DFT results

formula & case & theory & remark & result \\
\hline
organosilicate glass (SiCOH) with one methyl group to each Si (modelled as Si22C22O33H66) & one H2 molecule, at one cell's bottleneck, centred 2.02 Å from the nearest atom of the undisturbed glass, closest contact H to H 2.34 Å, at the transition state & r2SCAN+rVV10 & the glass is a bond-switching model & Bader charge of the molecule 0.00 e; bond length in the molecule 0.743 Å; largest displacement of an atom of the glass 0.52 Å; strain energy of the glass 0.05 eV \\
SiO2 glass & one triplet O2 molecule, at one cell's bottleneck, in a ring of 8 Si and 8 O atoms, centred 2.06 Å from the nearest atom of the undisturbed glass, closest contact O to O 2.56 Å, at the transition state & r2SCAN+rVV10 & a learned potential made the glass; the search can miss sites where the gas takes an electron or reacts & Bader charge of the molecule -0.02 e; share of the free molecule's spin that stays on it 0.98; bond length in the molecule 1.223 Å; largest displacement of an atom of the glass 0.49 Å; strain energy of the glass 0.40 eV \\